Q: What does LDA give for Nb3Ta3As3Sb2P (C2) (-2.25% biaxial strain in the (001) plane)?
A: The energy relative to the unstrained cell is 24.86 meV/atom and the mean in-plane stress, positive in tension is -10.21 GPa.

Task: estimate the r²SCAN result for In2Cu2ZrY (P-6m2).
Answer: lowest optical phonon at the zone centre (negative if imaginary) 94.41 cm⁻¹

Task: estimate the TM result for AuAg2MnS4 (I-42m).
Answer: formation energy -0.05 eV per atom

Q: What does GGA-PBEsol give for Cu2HfSi2 (I4/mmm)?
A: The phonon-limited resistivity at 300 K is 25.4 μΩ cm.

Q: What does rev-vdW-DF2 give for Zn6AuPd2 (P-62m)?
A: The density of states within about 0.2 eV of the Fermi level is 0.311 states/eV per atom.

Task: estimate the GGA-PBEsol result for InIrRuTi (F-43m).
Answer: elastic constant C44 115.4 GPa, Poisson's ratio (Hill average) 0.304, longitudinal speed of sound in a polycrystal 5.414 km/s, transverse speed of sound in a polycrystal 2.875 km/s and elastic Debye temperature 385.8 K

Q: What does MACE-MPA-0 (machine-learned potential) give for Zn2NiCo (I4/mmm)?
A: The volume is 12.1 Å³ per atom.

Q: What does HSE give for Ag2CdSe4 (I41/a) (at 8 GPa)?
A: The calculated band gap is 0.87 eV.

Task: estimate the HSEsol result for Sc3ZnGa2 (P4/mmm).
Answer: volume 18.1 Å³ per atom

Q: What does MVS give for Ag2CaSiS4 (I222)?
A: The calculated band gap is 1.40 eV.

Q: What does r2SCAN+D3(BJ) give for LiTeO3F (C2/m)?
A: The volume is 14.1 Å³ per atom.

Q: What does GGA-PBEsol give for RuGa2 (Fddd)?
A: The lowest optical phonon at the zone centre (negative if imaginary) is 76.63 cm⁻¹.

Task: estimate the r²SCAN result for HgHfI6 (R-3) (remark: without LO-TO splitting).
Answer: highest zone-center phonon 145 cm⁻¹

Q: What does LDA give for SnCdCuAgSe4 (I-4)?
A: The formation energy is -0.29 eV per atom.

Task: estimate the r2SCAN+D3(BJ)-ATM result for ZrLaSbO6 (P312).
Answer: calculated band gap 3.99 eV

Task: estimate the r²SCAN result for calcite-type ZnCO3 (at 1.5 GPa).
Answer: lattice constant a 4.639 Å, lattice constant c 14.86 Å, density 4.509 g/cm³, mean distance to the nearest neighbour 1.447 Å, shortest distance from C to its first shell of neighbours 1.284 Å and longest distance from C to its first shell of neighbours 1.284 Å
In experiments on ZnCO3 (smithsonite, R-3c) at ambient pressure, a = 4.66, c = 14.99 Å and the density is 4.3 g/cm³ (single crystal, specific gravity).

Q: What does PBEsol+D4 give for NS (P2_1/c) (at 1.5 GPa)?
A: The volume is 14.2 Å³ per atom.

Q: What does GGA-PBEsol give for ZnCd3S3Se (P3m1)?
A: The lowest optical phonon at the zone centre (negative if imaginary) is 29.53 cm⁻¹, the mean lattice thermal conductivity at 300 K is 5.042 W/(m K), the lattice thermal conductivity across the c axis at 300 K is 5.377 W/(m K), the lattice thermal conductivity along the c axis at 300 K is 4.371 W/(m K) and the mean lattice thermal conductivity at 300 K with a single isotope of each element is 5.167 W/(m K).

Q: What does HSE give for Cd2Mg2CsAs3 (P4mm)?
A: The calculated band gap is 1.65 eV.

Q: What does r2SCAN+SOC give for AuAgBa2Sb2 (Pc) (+1% uniaxial strain along [100]) (remark: doubtful: the gap is so narrow that the bands may be crossed or inverted)?
A: The calculated band gap is 0.02 eV.

Task: estimate the r²SCAN result for LuYO3 (Pnma) (+4.5% biaxial strain in the (001) plane).
Answer: energy relative to the unstrained cell 45.08 meV/atom and mean in-plane stress, positive in tension 11.18 GPa

Q: What does GGA-PBEsol give for YHf2N3 (I4/mmm)?
A: The formation energy is -1.85 eV per atom.

Task: estimate the r²SCAN result for BaNiZnAl2 (I4mm).
Answer: elastic constant C33 47.05 GPa, elastic constant C44 38.79 GPa, Poisson's ratio (Hill average) 0.263, longitudinal speed of sound in a polycrystal 3.853 km/s, transverse speed of sound in a polycrystal 2.186 km/s and elastic Debye temperature 261.1 K

Q: What does r²SCAN give for YNaAs2O7 (C2) (-1% uniaxial strain along [100]) (remark: without LO-TO splitting)?
A: The highest zone-center phonon is 911 cm⁻¹.

Q: What does r²SCAN give for ZnMgS2 (Cm)?
A: The lattice constant a is 12.96 Å, the lattice constant b is 3.900 Å, the lattice constant c is 6.781 Å, the density is 3.027 g/cm³, the mean distance to the nearest neighbour is 2.365 Å and the β of the conventional cell is 99.90 °.

Q: What does GGA-PBEsol give for Sn3Mg5Se8 (R-3m) (remark: without LO-TO splitting)?
A: The highest zone-center phonon is 248 cm⁻¹.

Task: estimate the PET-OMat-S (machine-learned potential) result for ScCdAsSe (R3m).
Answer: bulk modulus 50 GPa

Task: estimate the r2SCAN+rVV10 result for WAg2Te4 (I-42m).
Answer: volume 31.2 Å³ per atom

Q: What does GGA-PBEsol give for Cu2MgGeTe4 (I-42m) (at 8 GPa) (remark: without LO-TO splitting)?
A: The highest zone-center phonon is 309 cm⁻¹.

Q: What does PET-OMat-S+D3(BJ) (machine-learned potential) give for HfSnSSe3 (P3m1)?
A: The shear modulus (Hill average) is 24.65 GPa, the Young's modulus (Hill average) is 60.94 GPa, the elastic constant C11 is 121.0 GPa, the elastic constant C12 is 32.09 GPa, the elastic constant C13 is 12.53 GPa and the elastic constant C33 is 42.09 GPa.

Q: What does SCAN+rVV10 give for GaAlIn2SbAs3 (Cm)?
A: The formation energy is -0.29 eV per atom.

Task: estimate the HSE06+D3 result for MgI2 (R-3m).
Answer: lowest optical phonon at the zone centre (negative if imaginary) 62.39 cm⁻¹